We ran ωB97M-V//ωB97X-D3(BJ) on the gas-phase dissociation BMe2(hfac)⁻ → BMe(hfac) + CH3⁻ (hfac: hexafluoroacetylacetonato) (remark: not checked against measurements) and found that its D(0 K) is 3.90 eV.